1. TaWMoN3 [R3]: PET-OMat-S (machine-learned potential) bulk modulus 358 GPa
2. ordered Ge₀.₁₂₅Si₀.₈₇₅ [I4̄2m, #121], +2% biaxial strain in the (001) plane: GFN1-xTB (tight binding) energy relative to the unstrained cell 6.837 meV/atom, mean in-plane stress, positive in tension 2.388 GPa